First-principles data

a-In–Ga–Zn–O with cation ratio In:Ga:Zn = 1:3:6, O atom (bonded to 2 Ga and 1 Zn; to 2 Ga and 2 Zn without the defect; 2.68 Å from the defect) at an O vacancy (charge +2; the missing O was bonded to 1 In, 1 Ga and 1 Zn; nearest metals Ga at 2.3 Å, Zn at 2.4 Å, In at 2.5 Å, Ga at 2.7 Å and Zn at 3.2 Å) | LAK on r2SCAN geometries (remark: such values missed their lab check; a learned potential made the glass) | ¹⁷O C_Q: 4.94 MHz
initially bare Al(110), after adsorbing 8.9 I per nm², 0.90 nm² cell | RPBE//r2SCAN+rVV10 (remark: a rebuilt layer, which a real surface needn't reach; r2SCAN+rVV10 missed its lab check on level shifts) | surface work function: 5.14 eV | ΔWF vs. unmodified surface: 1.11 eV
gas-phase dissociative electron attachment e⁻ + AlMe2(OCH2CF3) → AlMe2⁻ + OCH2CF3 | B2GP-PLYP-D3(BJ)//ωB97X-D3(BJ) (remark: not checked against measurements) | thermodynamic threshold energy at 0 K: 4.41 eV
amorphous InGaZnO$_{4}$, O atom (bonded to 1 In, 1 Ga and 1 Zn; 2.97 Å from the defect) at an O vacancy (charge 0; the missing O was bonded to 1 In, 1 Ga and 2 Zn; nearest metals Ga at 1.7 Å, Zn at 1.8 Å, Zn at 2.3 Å, In at 2.4 Å and Zn at 3.2 Å) | HSE06 on r2SCAN geometries (remark: such values missed their lab check; a learned potential made the glass) | ¹⁷O C_Q: 5.33 MHz
CH$_{3}$C(CH)CH$_{3}$* → CH$_{3}$C(C)CH$_{3}$* + H* on Mo(110) | r2SCAN+rVV10//rev-vdW-DF2 (remark: not checked against measurements) | Δ$_{r}$E for separately adsorbed species: -0.50 eV
bare Ru(0001) slab, reaction [C6H15O3Si]* + HfCp(NMe2)3 → NMe2* + [C6H15O3Si]Hf(C5H5)(NMe2)2* (HfCp(NMe2)3 = (cyclopentadienyl)tris(dimethylamido)hafnium) at a full inhibitor layer of trimethoxy(propyl)silane (bound by Si(nPr)(OMe)3 → SiC6H15O3* + ½ H2; 1.9 per nm²), simulation cell cross-section 1.57 nm² | r2SCAN+rVV10 (remark: not checked against measurements; an unconfirmed saddle) | transition-state energy relative to the separated reactants: 1.69 eV | activation barrier from the adsorbed state: 2.48 eV
PbZrO3 (Pbam), Sr on Pb's site, on the 4h site with 8 O neighbours at a mean 2.73 Å | DFT (r2SCAN) | unpaired-spin count for q = +1: 1 | unpaired-spin count for q = 0: 0.0 | unpaired-spin count for q = -2: 0.0
a 4-layer stack of WSi2N4 in AbBcBbA BcCaCcB CaAbAaC AbBcBbA stacking, sites lettered from the bottom, anions in capitals | r2SCAN+rVV10 (remark: not checked against measurements) | layer 1 character of the conduction-band minimum (bottom layer = 1): 0.00 % | layer 2 character of the conduction-band minimum (bottom layer = 1): 0.00 % | layer 3 character of the conduction-band minimum (bottom layer = 1): 0.00 % | layer 4 character of the conduction-band minimum (bottom layer = 1): 100 %